{"formula": "fluorine-terminated m-HfO2(001) with a bridging F density of 7.6 nm⁻²", "case": "O atom (bonded to C, and to Hf of the surface) of intact adsorbed acetic acid, adsorption density 0.95 nm⁻²", "xc": "r2SCAN ΔSCF on r2SCAN+rVV10 geometries", "remark": "its lab check passed, but had no case like this; one of several forms of this termination; the surface is metastable, as it has a lower form", "core-level O 1s binding energy (from the vacuum level of the adsorbate-free surface, calibrated to one measured line) [eV]": 538.41, "core-level O 1s binding-energy shift (relative to the substrate's own line) [eV]": 1.97, "initial-state part of the O 1s shift (relative to the substrate's own line) [eV]": 0.62, "final-state (screening) part of the O 1s shift (relative to the substrate's own line) [eV]": 1.35}
{"formula": "hydroxylated wurtzite ZnO(0001) (5.6 bridging OH/nm²)", "case": "surface O atom (bonded to Zn, and to Si of the adsorbate; accepting an H bond from O; 0.7 Å above the adsorbate-free surface's top heavy atom) beside reacted Si2Cl6 (split into Cl5Si2 (on O) and Cl (on Zn)), adsorption density 0.92 nm⁻²", "xc": "PBEsol ΔSCF on r2SCAN+rVV10 geometries", "remark": "its lab check passed, but had no case like this; the slab has an unscreened polarization field; the slab's own field lowers the top's lines by roughly 0.2 eV against the substrate's; other products may be lower", "core-level O 1s binding energy (from the vacuum level of the adsorbate-free surface, calibrated to one measured line) [eV]": 534.27, "core-level O 1s binding-energy shift (relative to the substrate's own line) [eV]": 0.75}
{"formula": "bare TiSi2 (001) substrate (C54 phase)", "case": "O atom (bonded to C; O-C 1.14 Å) of intact adsorbed Mo(CO)6, adsorption density 0.64 nm⁻²", "xc": "RPBE ΔSCF on r2SCAN+rVV10 geometries", "remark": "its lab check passed, but had no case like this; the thin slab distorts; the surface is metastable, as it has a lower form; at best metastable, as a reacted form is lower", "core-level O 1s binding energy (from the Fermi level, calibrated to one measured line) [eV]": 532.81}
{"formula": "bare (0001)-oriented ruthenium surface", "case": "O atom (bonded to C and Ru; O-C 1.27 Å, O-Ru 2.05 Å) of intact adsorbed Ru(acac)3, adsorption density 0.63 nm⁻²", "xc": "PBEsol ΔSCF on r2SCAN+rVV10 geometries", "remark": "its lab check passed, but had no case like this; partly dissociated, with a bond stretched by over 18%; a charge-transfer final state, so the main line may lie higher", "core-level O 1s binding energy (from the Fermi level, calibrated to one measured line) [eV]": 531.48}
{"formula": "Y2O3(111) (bixbyite, fluorinated, bridging F at 3.1 nm⁻²)", "case": "O atom (in CHO2; bonded to C, and to Y of the surface) of reacted HCOOH (split into CHO2 (on Y) and H (on O)), adsorption density 0.52 nm⁻²", "xc": "r2SCAN ΔSCF on r2SCAN+rVV10 geometries", "remark": "its lab check passed, but had no case like this; other products may be lower", "core-level O 1s binding energy (from the vacuum level of the adsorbate-free surface, calibrated to one measured line) [eV]": 537.04, "core-level O 1s binding-energy shift (relative to the substrate's own line) [eV]": 3.06, "initial-state part of the O 1s shift (relative to the substrate's own line) [eV]": 1.68, "final-state (screening) part of the O 1s shift (relative to the substrate's own line) [eV]": 1.38}
{"formula": "hydroxylated anatase TiO2(001), with 4.7 terminal OH per nm²", "case": "surface O atom (bonded to O and 2 Ti; 1.5 Å below the adsorbate-free surface's top heavy atom) beside reacted XeF2 (split into Xe (with no bond to the surface) and 2 × F (on Ti)), coverage 0.78 per nm²", "xc": "r2SCAN ΔSCF on r2SCAN+rVV10 geometries", "remark": "its lab check passed, but had no case like this; the real surface's full reconstruction is left out; other products may be lower", "core-level O 1s binding energy (from the vacuum level of the adsorbate-free surface, calibrated to one measured line) [eV]": 538.01, "core-level O 1s binding-energy shift (relative to the substrate's own line) [eV]": 2.36, "initial-state part of the O 1s shift (relative to the substrate's own line) [eV]": 1.80, "final-state (screening) part of the O 1s shift (relative to the substrate's own line) [eV]": 0.56}
{"formula": "unfunctionalized (0001) face of hexagonal La2O3", "case": "surface O atom (bonded to H and 3 La; 0.5 Å above the adsorbate-free surface's top heavy atom) beside reacted H2S (split into SH (on La) and H (on O)), adsorption density 0.83 nm⁻²", "xc": "PBEsol ΔSCF on r2SCAN+rVV10 geometries", "remark": "its lab check passed, but had no case like this; other products may be lower; a little less sure, as it converged slowly", "core-level O 1s binding energy (from the vacuum level of the adsorbate-free surface, calibrated to one measured line) [eV]": 536.07}
{"formula": "bare (111)-oriented aluminum surface", "case": "O atom (in O3Ru; bonded to Ru, and to 2 Al of the surface; one of 2 alike) of reacted RuO4 (split into O3Ru (on Al) and O (on Al)), adsorption density 0.91 nm⁻²", "xc": "r2SCAN ΔSCF on r2SCAN+rVV10 geometries", "remark": "its lab check passed, but had no case like this; other products may be lower", "core-level O 1s binding energy (from the Fermi level, calibrated to one measured line) [eV]": 530.74}
{"formula": "hydroxyl-terminated alpha-Al2O3(0001) with 5.1 terminal and 5.1 bridging OH groups per square nanometer", "case": "surface O atom (bonded to 2 H and Al; donating an H bond to O; 0.1 Å below the adsorbate-free surface's top heavy atom) beside intact adsorbed aniline, adsorption density 0.73 nm⁻²", "xc": "PBEsol ΔSCF on r2SCAN+rVV10 geometries", "remark": "at best metastable, as a reacted form is lower; a bond of the surface opens", "core-level O 1s binding energy (from the vacuum level of the adsorbate-free surface, calibrated to one measured line) [eV]": 539.20, "core-level O 1s binding-energy shift (relative to the substrate's own line) [eV]": 2.69}
{"formula": "bare (111)-oriented copper surface", "case": "O atom (in ClO2W; bonded to W, and to Cu of the surface; one of 2 alike) of reacted WO2Cl2 (split into ClO2W (on Cu) and Cl (on Cu)), adsorption density 1.14 nm⁻²", "xc": "RPBE ΔSCF on r2SCAN+rVV10 geometries", "remark": "its lab check passed, but had no case like this; other products may be lower", "core-level O 1s binding energy (from the Fermi level, calibrated to one measured line) [eV]": 530.25}
{"formula": "α-cristobalite SiO2(101) with 4.9 single silanols per nm²", "case": "O atom (in C6H16O4V; bonded to H and V; accepting 2 H bonds from O, donating an H bond to O; one of 2 alike) of the adsorbed product of the step O-VO(OiPr)2* + H2O → O-V(OH)2(OiPr)2* (earlier: VO(OiPr)3 binds at O-H and loses OiPr as iPrOH), coverage 0.61 per nm²", "xc": "r2SCAN ΔSCF on r2SCAN+rVV10 geometries", "remark": "its lab check passed, but had no case like this; the product may have lower forms", "core-level O 1s binding energy (from the vacuum level of the adsorbate-free surface, calibrated to one measured line) [eV]": 537.18, "core-level O 1s binding-energy shift (relative to the substrate's own line) [eV]": -0.79, "initial-state part of the O 1s shift (relative to the substrate's own line) [eV]": 0.07, "final-state (screening) part of the O 1s shift (relative to the substrate's own line) [eV]": -0.86}
{"formula": "Ge(100)-(2×1):H,OH with one of each on every dimer and all OH along the same edge of the row", "case": "surface O atom (bonded to H, and to Si of the adsorbate; donating an H bond to O; 0.1 Å below the adsorbate-free surface's top heavy atom; one of 2 alike) beside reacted SiH2I2 (split into H3IO2Si (with H2O2 from the slab, with no bond to the surface), H (on Ge) and I (on Ge)), adsorption density 0.78 nm⁻²", "xc": "PBEsol ΔSCF on r2SCAN+rVV10 geometries", "remark": "its lab check passed, but had no case like this; other products may be lower", "core-level O 1s binding energy (from the vacuum level of the adsorbate-free surface, calibrated to one measured line) [eV]": 536.56}